DFT results

When a defect pair of beryllium replacing gallium and tin replacing gallium in beta-Ga2O3 (C2/m, #12) (charge +1, spin 1/2, on the Ga site with 4 O at a mean 1.84 Å and the Ga site with 6 O at a mean 2.00 Å, about Cs symmetry, nucleus: Sn with 6 O at 2.02 to 2.09 Å, part of the defect, 3.58 Å from the atom with the most spin) is calculated with hybrid DFT (HSE06) (remark: the isotropic part lacks core polarization), the principal ¹¹⁹Sn hyperfine value (smallest in size) is -0.82 MHz, the principal ¹¹⁹Sn hyperfine value (middle in size) is 0.82 MHz and the principal ¹¹⁹Sn hyperfine value (largest in size) is 1.05 MHz.

When mercury replacing tin in rutile SnO2 (P42/mnm, #136) (charge +1, spin 1/2, about C2h symmetry, nucleus: Sn with 6 O at 2.03 to 2.07 Å, 2.04 Å from the atom with the most spin, mean of 2 alike) is calculated with hybrid DFT (HSE06) (remark: the isotropic part lacks core polarization), the principal ¹¹⁹Sn hyperfine value (smallest in size) is 142 MHz, the principal ¹¹⁹Sn hyperfine value (middle in size) is 149 MHz and the principal ¹¹⁹Sn hyperfine value (largest in size) is 150 MHz.